DFT results

| compound | space group | case | functional | remark | result |
|---|---|---|---|---|---|
| gas-phase reaction [GeBr2]2 → 2 GeBr2 | - | - | a collision-limit estimate on r2SCAN-D4//PBE0-D3(BJ) | not checked against measurements | log10 of the upper limit to the high-pressure-limit rate constant (s⁻¹) at 200 °C 9.6; log10 of the upper limit to the high-pressure-limit rate constant (s⁻¹) at 300 °C 11.2; log10 of the upper limit to the high-pressure-limit rate constant (s⁻¹) at 400 °C 12.3 |
| hafnium oxide | - | PKA on the O sublattice, monoclinic baddeleyite structure, axes a < b < c, β = 99°, bonded to 4 Hf, 192-atom cell at 0 K, kicked along [0.17 -1 0.28], 30° from pointing at a bonded neighbour, on a line that passes 1.1 Å from the Hf atom 1.9 Å ahead, one trajectory after a recoil of 35.7 eV | r2SCAN molecular dynamics | - | PKA displacement at t = 315.08 fs 0.23 Å; PKA displacement at t = 468.82 fs 0.71 Å |
| niobium cobalt silicide (NbCoSi) | Pnma, no. 62 | r2SCAN-relaxed structure, b < a < c | hybrid DFT (HSE06) | - | Sharvin conductance per unit area through the (111) plane 0.177 ×10¹⁵ S/m² |
| water attack on cluster-modeled GaSb (Ga(OH)₂(H₂O)-SbH₂) with Ga-Sb bond rupture in aqueous solution | - | hydrolysis in pure water, 3 additional explicit water molecules | ωB97M-V/SMD//B3LYP-D4 | this method missed its lab check; includes the metal's uptake of water; the metal may hold too few waters | relative electronic energy of the pre-reactive complex (separated reactants set to zero) -61.4 kJ/mol; electronic energy of the first transition state relative to the separated reactants (H transfer) 55.8 kJ/mol; electronic energy of the intermediate relative to the separated reactants (with the bond whole and no new group other than water on the metal) 9.8 kJ/mol; electronic energy of the second transition state relative to the separated reactants (Ga-O forms and Ga-Sb breaks) 17.8 kJ/mol; electronic energy of the product complex relative to the isolated reactants -33.4 kJ/mol |
| the gas-phase reaction Si(CH3)3(NHSi(CH3)3) + SiF(OSiH3)3 → SiF(CH3)3 + Si(CH3)3(NHSi(OSiH3)3) | - | second reactant: a molecular model of a fluoride; surface modeled: silica | PBE0-D3(BJ)//ωB97X-D3(BJ) | not checked against measurements | ΔH of reaction at 298 K -22.2 kJ/mol |
| aqueous half-reaction [V(OH)(H2O)5]²⁺ + e⁻ ⇌ [V(OH)(H2O)5]⁺ | - | - | r2SCAN-D4/SMD//B3LYP-D4 with 12 explicit outer waters | the method's mean absolute error on like measurements is 0.30 V | standard redox potential (vs. SHE) -0.67 V |
| 4H-silicon carbide | - | Si interstitial, μ_tot(q = +4) = 0 μB, μ_tot(q = +3) = 1 μB, q = +4 in a metastable atomic configuration | hybrid DFT (HSE06) | one charge is never the lowest (negative U); an unsure charge correction | trap level E_t − E_v (4+/3+) 0.04 eV; trap depth E_c − E_t (4+/3+) 3.10 eV |
| gas-phase reaction Cr(CO)5(CNMe) → Cr(CO)5 + CNMe | - | CNMe: methyl isocyanide | CCSD(T)//PBE0-D3(BJ) | the program warned about an electronic state | BDE_298 197.2 kJ/mol |